Simulation summary

PBEsol predicts that a neutral B antisite on the As site in c-BAs (54-atom cell, B-rich growth conditions) (remark: doubtful) has a defect formation enthalpy ΔHf of 2.29 eV. LDA predicts that a neutral Se-on-W antisite in NbWSe4 in P-6m2 (under -2.4% of biaxial strain in the (0001) plane, 24-atom cell, from the pure elements) (remark: doubtful: it includes the strain energy of another functional's geometry) has a defect formation enthalpy ΔHf of 4.63 eV. PBE gives the neutral Al vacancy (4-fold site) in BaAl4 in Immm, No. 71 (-3% biaxial (100) strain, 25-atom supercell, Ba-rich conditions) a defect formation enthalpy ΔHf of 0.69 eV. MACE-MPA-0+D3(BJ) (machine-learned potential) gives the neutral Te vacancy (next to 1 Cd and 3 Zn) in CdZnTe2 in R3m, No. 160 (28-atom supercell, referenced to the pure elements) a defect formation enthalpy ΔHf of 2.75 eV.